Ga6 Rh1 (space group C2/c) | r2SCAN | volume: 16.8 Å³/atom
CaBeSi (space group P63/mmc), (10-13) surface | r2SCAN | work function: 3.10 eV
Ni4Si (space group I4/m) | r2SCAN (remark: the magnetic order is undecided) | magnetic moment: 0.00 μB/atom
K2GeSb2 (space group Ibam) | r²SCAN+rVV10 | shear modulus: 6 GPa | Young's modulus: 17 GPa